Computed values

gas-phase oxygen transfer Mo(EtCp)2 + N2O → MoO(EtCp)2 + N2
functional: transition-state theory with Eckart tunneling on r²SCAN-D4//ωB97X-D3(BJ)
remark: the same calculation in ωB97M-V missed its lab check on rates; in ωB97M-V at 300 °C it's limited by collisions, so only an upper bound; needs a change of spin, so may be far slower; another path, which needs no crossing of spins, may set the rate; overstated, as the saddle lies below the reactants; a far lower saddle may exist
log10 of the high-pressure-limit rate constant (cm³ molecule⁻¹ s⁻¹) for the singlet pathway at 100 °C: -9.4
log10 of the high-pressure-limit rate constant (cm³ molecule⁻¹ s⁻¹) for the singlet pathway at 200 °C: -9.4
log10 of the high-pressure-limit rate constant (cm³ molecule⁻¹ s⁻¹) for the singlet pathway at 300 °C: -9.4
log10 of the high-pressure-limit rate constant (cm³ molecule⁻¹ s⁻¹) for the singlet pathway at 400 °C: -9.3

hydrogen-passivated Si(100)-2×1 surface with a single H on every dimer atom, O atom (in C6H14O3V; bonded to C and V; one of 2 alike) of the adsorbed product of the step Si-H* + VO(OiPr)3 → Si-VO(OiPr)2* + iPrOH, coverage 0.85 per nm²
functional: r²SCAN on r²SCAN+rVV10 geometries
remark: the product may have lower forms; less sure, as electrons probably drifted into a level that the hole pulls down
final-state Bader charge of O, including the core-hole charge: -0.67 e
adsorbate Bader electron gain in the core-hole state (overstates charge transfer): 0.37

untwisted (0°) bilayer of MgCl₂ atop PtS₂ with the stacking sequence AbC AbC, sites lettered from the bottom, anions in capitals, strained to a common lattice
functional: HSE06 on r²SCAN+rVV10 geometries
remark: not checked against measurements
valence-band maximum (VBM) energy referenced to the upper vacuum level, at a fraction 0.40 of the path from Γ to K: -6.852 eV
fraction of the VBM state localized on layer 1 from the bottom: 98 %
fraction of the VBM state localized on layer 2 from the bottom: 2 %
CBM energy vs. the upper vacuum level (at 0.46 of Γ→M): -4.239 eV
fraction of the CBM state localized on layer 1 from the bottom: 99 %
fraction of the CBM state localized on layer 2 from the bottom: 1 %

one adsorbed Cr atom on the bare (110) surface of InAs
functional: HSE06//r²SCAN+rVV10
remark: the same calculation in r2SCAN+rVV10 missed its lab check on barriers; the adatom is metastable, as it's lower once it enters or rearranges the surface; it may sink or react before it hops; it lies within the top layers, so is no ordinary adatom; the saddle lies beneath the surface
hopping diffusion barrier along the second easiest direction: 0.703 eV